Computed values

WTaO4 [Pmn21], under 12 GPa pressure
functional: MACE-MPA-0 (machine-learned potential)
enthalpy relative to the I-4m2 phase: -0.030 meV atom⁻¹

zinc-blende Sn0.5Ge0.5, under 4 GPa pressure
functional: PBE
enthalpy relative to the I-4m2 phase: 17.67 meV atom⁻¹

ordered Si0.5Sn0.5 [P63mc], under 2 GPa pressure
functional: CHGNet 0.3.0 (machine-learned potential)
enthalpy relative to the I-4m2 phase: -157.4 meV atom⁻¹